PBEsol predicts that NiAgCu2Al6 in P3m1 has a C33 of 238.7 GPa, a C44 of 52.18 GPa, an isotropic Poisson ratio (VRH) of 0.295, a longitudinal wave velocity of the polycrystalline aggregate of 6.136 km s⁻¹, a S-wave velocity of the polycrystalline material of 3.307 km s⁻¹ and a Debye temperature from elastic constants of 446.7 K.
MACE-MPA-0 (machine-learned potential) gives HfNbCoSi2 in C2/m a minimum optical phonon frequency ω_min at the Γ point (imaginary modes negative) of 92.22 cm^-1.
PBEsol+DMFT predicts that Mn substituting for Ni in CuNiO2 in P63/mmc (1 in 8) has a maximum long-time d-shell magnetic moment in the paramagnetic phase of 2.949 μB and a maximum instantaneous local moment of a d shell of 3.116 μB.
TM gives P replacing S (site 3 of 3) in ordered InSbS1.5Te1.5 in R3m (1 in every 12 substituted) (remark: doubtful: it includes the strain energy of another functional's geometry) a substitutional energy of 1.75 eV.
PBEsol gives Sc4SbTe2S2 in C2/m an atomic volume of 23.3 Å³ per atom.
WC predicts that a (11-20) slab of Ti4BiN2S in P-6m2 (d_slab = 6.4 Å) (remark: doubtful: it includes the strain energy of another functional's geometry) has a surface energy σ of 1.68 J m⁻².
PBEsol predicts that F substituting for O (next to 1 Ga and 2 Ta) in GaTaO4 in Cmmm (1 in 16) has a net spin magnetisation per cell of 0.969 μB and a maximum site-projected spin moment of 0.162 μB.
r2SCAN predicts that a neutral Ni-on-Mg antisite defect (next to 10 Mg, 1 Ni and 1 Sn) in Mg14NiSn in P-6m2 (periodic cell with 32 atoms) has a DOS within ~0.4 eV of E_F of 0.361 states/eV per atom.
HLE16 predicts that a (10-10) slab of RbTlI2 in R-3m (d_slab = 8.7 Å) has an E_vac − E_CBM of 2.91 eV.
MS-PBEl predicts that Ti replacing Lu in LuCuO2 in P63/mmc (1 in every 8 substituted) (remark: doubtful: it includes the strain energy of another functional's geometry) has a substitutional energy of 1.93 eV.
HSE06 predicts that Ba4HfZrO8 in Cmmm has a mass density of 6.744 g/cm3, an avg. NN distance r_NN of 2.242 Å, an a of 5.895 Å, a lattice parameter b of 13.42 Å, a lattice parameter c of 5.895 Å and a mean Zr–neighbor distance (6 nearest neighbors) of 2.099 Å.
PBE0 gives Cu3P2O8 in R3 (remark: not the ground state; doubtful) a calculated largest energy gap near the Fermi level of 4.158 eV.
HSE06 gives the (001) surface of In3SnBi in C2/m (10.6 Å film) a DOS within ~0.2 eV of E_F of 0.370 states/eV per atom.
HSE06 predicts that a (110) slab of La5Ag3 in P4/mmm (d_slab = 5.3 Å) has a DOS within ~0.2 eV of E_F of 1.040 states/eV per atom.
PBEsol gives UNi2P2 in I4/mmm a magnetization M of 0.33 Bohr magnetons per atom.
PET-MAD-S 1.6 (machine-learned potential) predicts that Ta4W3Ir in Pmmm has a Hill-averaged shear modulus G_H of 81.00 GPa, a VRH Young's modulus of 213.7 GPa and an isotropic Poisson ratio (VRH) of 0.319.